{"formula": "CaGe2O8Pb3", "sg": "No. 5", "xc": "r2SCAN meta-GGA", "direction-averaged optical dielectric constant": 4.588, "static refractive index n(0) averaged over directions": 2.142}
{"formula": "AlGeP", "sg": "P3m1", "xc": "DFT (PBEsol)", "formation enthalpy [eV/atom]": -0.33}
{"formula": "C2GaGeMo4(11-20) slab", "sg": "No. 187", "case": "thickness t = 7.7 Å", "xc": "vdW-DF3-opt1", "remark": "doubtful: it includes the strain energy of another functional's geometry", "specific surface energy [J m-2]": 2.42}
{"formula": "LaNb2O6", "sg": "C2/m", "case": "(110) surface, 11.0 Å film", "xc": "BEEF-vdW", "remark": "doubtful: it includes the strain energy of another functional's geometry", "specific surface energy [J m-2]": 0.67}